DFT results

At the LAK on r2SCAN geometries level, an O atom (bonded to 1 In and 3 Zn at 1.93 to 2.36 Å) in amorphous form of InGaZnO<sub>4</sub> (defect-free, quenched sample 8) (remark: such values missed their lab check; a learned potential made the glass) shows a ¹⁷O C_Q of 1.71 MHz.
According to RPBE ΔSCF on r2SCAN+rVV10 geometries, a Cl atom (in Cl3Ta; bonded to Ta) of reacted TaCl5 (split into Cl3Ta (on Mo) and 2 × Cl (on Mo)) on pristine Mo(110) (coverage 0.89 per nm²) (remark: not checked against measurements; other products may be lower; a charge-transfer final state, so the main line may lie higher) has a Cl 2p3/2 binding energy plus the adsorbate-free surface's work function, minus the mean 2p3/2 binding energy of the inequivalent Cl atoms bonded to Ta in gaseous TaCl<sub>5</sub> of -2.74 eV.
At the r2SCAN+rVV10 level, a (001)-oriented SrRuO<sub>3</sub>/P4mm-BaTiO<sub>3</sub>/SrRuO<sub>3</sub> heterostructure with SrO-terminated electrodes under short-circuit boundary conditions (17 cation planes thick, ending in TiO2, at -3% biaxial strain, cubic perovskite SrRuO3 strained to fit the film, abrupt single-domain model, planes counted from the interface that the polarization points away from) (remark: not checked against measurements) shows a mean net Bader charge on the cations of cation layer 1 of 2.29 e, a mean net Bader charge on the cations of cation layer 2 of 1.56 e, a mean net Bader charge on the cations of cation layer 3 of 2.28 e, a mean net Bader charge on the cations of cation layer 4 of 1.56 e, a mean net Bader charge on the cations of cation layer 5 of 2.28 e and a mean net Bader charge on the cations of cation layer 6 of 1.56 e.
At the RPBE//rev-vdW-DF2 level, the reaction Al(CH3CH(CH2)CH3)F2* → AlF2* + CH3CH(CH2)CH3* on Al-terminated Al3Ti(110) (remark: this method puts whole depositions too far uphill) shows a ΔE<sub>rxn</sub> (species adsorbed separately) of 0.42 eV.
At the scalar-relativistic MP2 level, an isolated pair of neutral Mg and Ta atoms (lowest electronic state found, spin-unrestricted) (remark: unlike r2SCAN's) shows a net number of unpaired spins at a separation of 0.3 Å of 1, a net number of unpaired spins at a separation of 0.6 Å of 1, a net number of unpaired spins at a separation of 1.4 Å of 5, a net number of unpaired spins at a separation of 1.5 Å of 3, a net number of unpaired spins at a separation of 1.6 Å of 5 and a net number of unpaired spins at a separation of 2.4 Å of 3.
At the LAK + Boltzmann transport with a constant relaxation time level, monoclinic Zr<sub>2</sub>Ni<sub>7</sub> (C2/m) (r2SCAN structure, axes a < c < b) (remark: the same calculation in r2SCAN missed its lab check on Hall coefficients for a constant mean free path) shows a direction-averaged ordinary low-field Hall coefficient R<sub>H</sub> at 295 K (negative for electrons) of 2.20 ×10⁻¹⁰ m³/C.
According to ωB97M-V//ωB97X-D3(BJ), the gas-phase ion-pair process e⁻ + SnCl<sub>2</sub>(OH)<sub>2</sub> → SnCl<sub>2</sub>(OH)⁺ + OH⁻ + e⁻ (remark: not checked against measurements) has a minimum energy thermochemically required for the reaction at 0 K of 10.42 eV.
According to HISS + one-dimensional multiphonon theory with HSE06 coupling, the point defect Re<sub>Hf</sub> in monoclinic HfO<sub>2</sub> (net spin 1 μB at charge -2 and 0 μB at charge -3, in a metastable form at charge -2) (remark: one charge is never the lowest (negative U); such values missed their lab check badly, and real capture can be far faster) has a direct non-radiative multiphonon capture cross-section for electrons at 300 K, defect initially in charge state -2 of 2.2e-18 cm².
According to DD-PBE0 on HSE06 geometries, B<sub>Si</sub>–C<sub>N</sub> in beta-Si<sub>3</sub>N<sub>4</sub> (charge +1, spin 1/2, on the N site with 3 Si at a mean 1.73 Å, about C1 symmetry) has a total net spin on boron atoms of 0.01 electrons, a total net spin on carbon atoms of 0.75 electrons, a total net spin on nitrogen atoms of 0.18 electrons and a total net spin on silicon atoms of 0.06 electrons.
According to RPBE//rev-vdW-DF2, the elementary step Ta(C<sub>2</sub>H<sub>5</sub>)I<sub>4</sub>* + * → TaI<sub>4</sub>* + C<sub>2</sub>H<sub>5</sub>* on Al-terminated Al<sub>3</sub>Ta(110) (remark: this method puts whole depositions too far uphill) has a ΔE<sub>rxn</sub> (species adsorbed separately) of -1.29 eV.
According to DFT-PBEsol, perovskite-structured LaAlO<sub>3</sub> ((111) film at +2% biaxial strain, space group R-3c, pseudocubic axes a ≤ b ≤ c, single domain at 0 K and fixed strain) (remark: not checked against measurements) has an effective dielectric constant perpendicular to the film plane over a ±1 MV/cm field range of 30.3, an induced out-of-plane polarisation at a field of 1 MV/cm of 2.60 μC/cm2 and a stored energy density at an out-of-plane field of 1 MV/cm of 1.30 J/cm³.
At the hybrid DFT (HSE06) level, C<sub>O</sub>–Cu<sub>i</sub> in low quartz (SiO<sub>2</sub>) (charge +1, spin 1, about C1 symmetry, nucleus: Si with 3 O at 1.60 to 1.68 Å and 1 C at 1.79 Å, 1.79 Å from the atom with the most spin) (remark: the ground state is unsure) shows a Voronoi atomic spin population ρ of 0.030 electrons, a s contribution to the site's PAW-sphere spin magnetisation of -0.005 electrons, a net p-electron spin within the atom's projector augmented-wave sphere of -0.004 electrons and a d-projected spin magnetization within the atom's PAW sphere of 0.012 electrons.
At the rev-vdW-DF2 level, one phosphorus atom incorporated on the silicon sublattice of NiSi at 3.3 Å below the Ni/Si-terminated (010) face (axes b < a < c) shows a P height above the topmost atoms of the clean surface of -3.31 Å, a P off-centering distance of 0.04 Å, a shortest P–Ni distance of 2.22 Å, a shortest P–Si distance of 2.68 Å, a QTAIM charge of P of -0.23 e and a maximum displacement of the host atoms of 0.08 Å.
At the PBEsol on r2SCAN+rVV10 geometries level, rutile TiO2 with 2 In for Ti and 2 Ta for Ti in 8 formula units (lowest arrangement found, stress-free, space group Ima2, the ideal rutile cell's axes a ≤ b) (remark: not checked against measurements) shows an a-axis Born effective charge averaged over the In atoms of 3.65 e, a mean Born charge of indium in the b direction of 3.65 e, a Born effective charge along c averaged over all In ions of 4.10 e, an a-axis Born effective charge averaged over the O atoms of -2.81 e, a mean Born charge of oxygen in the b direction of -2.81 e and a Born effective charge along c averaged over all O ions of -3.20 e.
According to LAK on r2SCAN geometries, a Zn atom (neighbours O at 1.97, 1.99 and 2.03 Å; H at 1.59 Å; nearest metal Zn at 2.75 Å; 1.59 Å from the defect) at an O vacancy holding one H (charge -1; as H on metal; the missing O was bonded to 1 In and 3 Zn; nearest metals Zn at 1.5 Å, Zn at 1.7 Å, Zn at 1.8 Å, Zn at 2.6 Å and Zn at 2.9 Å) in amorphous In-Zn-O with In:Zn = 1:3 (remark: such values missed their lab check; a learned potential made the glass; metals trap two of the electrons, and in HSE06 such forms are almost never as stable as charge +1) has a C_Q(⁶⁷Zn) of -23.4 MHz and a quadrupolar asymmetry parameter η<sub>Q</sub> of 0.17.
According to ωB97M-V/SMD//B3LYP-D4, the oxidation of the Si–H bond in SiH<sub>2</sub>F-H by HO<sub>2</sub>⁻ in water (3 further explicit waters, etchant at 1 mol/L, multistep oxidation) (remark: this method missed its lab check; probably too high, as this functional overestimates saddles with a long O-O bond) has an activation free energy at 25 °C (largest rise from the reactants or any earlier minimum) of 73.0 kJ mol⁻¹, a log10 of the Eyring rate constant per bond (s⁻¹) at 25 °C and 1 M etchant of 0.0 and a base-10 logarithm of the second-order rate constant per bond in L/(mol·s) from the Eyring equation at 25 °C and infinite dilution of 6.3.